formula  system  theory  remark  result
2H-WS2 (P63/mmc) with Ta on 4.17% of the W sites (7.7×10²⁰ cm⁻³)  bulk layered crystal, periodic array of neutral dopants, at the undoped r2SCAN+rVV10 lattice, no spin-orbit coupling  HSE06 on r²SCAN+rVV10 geometries  not checked against measurements  free-hole density normalized to the dopant density (p/N<sub>dop</sub>) 1; computed undoped host band gap 1.576 eV
GaAs (F-43m) with Be on 3.7% of the Ga sites (8.1×10²⁰ cm⁻³)  periodic array of neutral dopants, at the undoped r2SCAN lattice, no spin-orbit coupling  r2SCAN  not checked against measurements  free-hole density normalized to the dopant density (p/N<sub>dop</sub>) 1
Si3Ge (P-4m2) with In on 1.56% of the Ge sites (1.9×10²⁰ cm⁻³)  ordered alloy, periodic array of neutral dopants, at the undoped r2SCAN lattice, no spin-orbit coupling  TASK on r²SCAN geometries  not checked against measurements  free-hole density normalized to the dopant density (p/N<sub>dop</sub>) 1
F-43m InP containing 6.1×10²⁰ cm⁻³ of Ge_P defects (3.12% of P sites)  periodic array of neutral dopants, at the undoped r2SCAN+rVV10 lattice, no spin-orbit coupling  r2SCAN  not checked against measurements  free-hole density normalized to the dopant density (p/N<sub>dop</sub>) 1
Si3Ge (P-4m2) with In on 12.5% of the Ge sites (1.5×10²¹ cm⁻³)  ordered alloy, periodic array of neutral dopants, at the undoped r2SCAN lattice, no spin-orbit coupling  TASK on r²SCAN geometries  not checked against measurements  free-hole density normalized to the dopant density (p/N<sub>dop</sub>) 1
4H-SiC:In (P63mc, [In] = 1.0×10²¹ cm⁻³, 2.08% of Si sites)  periodic array of neutral dopants, site beside 4 C (hexagonal), at the undoped r2SCAN lattice, site symmetry 3m, no spin-orbit coupling  TASK on r²SCAN geometries  not checked against measurements; another form is close in energy, and other methods may prefer it; one dopant per cell can't show mixed charge states  free-hole density normalized to the dopant density (p/N<sub>dop</sub>) 1
Si3Ge (P-4m2) with B on 6.25% of the Ge sites (7.5×10²⁰ cm⁻³)  ordered alloy, periodic array of neutral dopants, at the undoped r2SCAN lattice, no spin-orbit coupling  TASK on r²SCAN geometries  not checked against measurements  free-hole density normalized to the dopant density (p/N<sub>dop</sub>) 1
P6₃mc phase of GaN with 2.08% of its gallium atoms replaced by magnesium (9.2×10²⁰ cm⁻³)  periodic array of neutral dopants, at the undoped r2SCAN lattice, no spin-orbit coupling  TASK on r²SCAN geometries  not checked against measurements  free-hole density normalized to the dopant density (p/N<sub>dop</sub>) 1
SiGe (F-43m) with Al on 6.25% of the Ge sites (1.5×10²¹ cm⁻³)  ordered alloy, periodic array of neutral dopants, at the undoped r2SCAN lattice, no spin-orbit coupling  TASK on r²SCAN geometries  not checked against measurements  free-hole density normalized to the dopant density (p/N<sub>dop</sub>) 1
F-43m SiGe containing 7.3×10²⁰ cm⁻³ of B_Ge defects (3.12% of Ge sites)  ordered alloy, periodic array of neutral dopants, at the undoped r2SCAN lattice, no spin-orbit coupling  TASK on r²SCAN geometries  not checked against measurements  free-hole density normalized to the dopant density (p/N<sub>dop</sub>) 1
2H-WS<sub>2</sub> (P63/mmc) doped on the W site to V/(V + W) = 12.5% (2.3×10²¹ cm⁻³)  bulk layered crystal, periodic array of neutral dopants, at the undoped r2SCAN+rVV10 lattice, no spin-orbit coupling  LAK on r²SCAN+rVV10 geometries  not checked against measurements  free-hole density normalized to the dopant density (p/N<sub>dop</sub>) 1
silicon (space group Fd-3m) substitutionally doped with indium to 2.3×10²⁰ atoms/cm³ (0.463 atomic percent)  periodic array of neutral dopants, at the undoped r2SCAN lattice, no spin-orbit coupling  r2SCAN  not checked against measurements  free-hole density normalized to the dopant density (p/N<sub>dop</sub>) 1